Computed values

BaAg2GeSSe3 [P1] was studied in PET-OMat-S (machine-learned potential), where its lowest zone-centre optic mode frequency (negative when imaginary) equals 34.99 cm^-1.
Within PBEsol, the La-Al-Sn compound LaAlSn2 [P-3m1, trigonal] (remark: without LO-TO splitting) is found to have a highest-frequency Γ mode without LO–TO splitting of 247 cm^-1.
L12 ZrRh3 [Pm-3m] was studied in PBEsol+DMFT, where its max. long-lived d moment (PM state) equals 0.073 μB, its highest instantaneous on-site magnetic moment of the d electrons equals 1.251 μB and its m*/m_band equals 1.117.
Within HSE06, InBa2O3Br [P4/nmm, tetragonal] is found to have a computed minimum vertical band gap of 3.804 eV.